First-principles data

Crystal & Space group & Case & Functional & Result & measured \\
\hline
CsCl-type CsBr & Pm-3m & (110) surface, 18.0 Å film & LDA+SOC & VBM depth below vacuum 5.3 eV & CsBr (Pm-3m): ionisation energy 7.29 eV (photoelectric threshold) \\
LaYAl2O6 & R32 & - & r2SCAN & electron effective mass 1.17 m_0 & - \\
TiNb$_2$TaC$_4$ (titanium niobium tantalum carbide) & P2/m & neutral Ta-on-Nb antisite defect (TaNb) (site 2 of 2), 32-atom cell & r2SCAN & mean outward relaxation of the nearest neighbours around the defect -0.017 Å; maximum displacement of a host atom from its unrelaxed position 0.017 Å & - \\
PtTe (platinum telluride) & R$\bar{3}$m & two-dimensional structure, 3 layers & rev-vdW-DF2 & WF 4.8 eV & - \\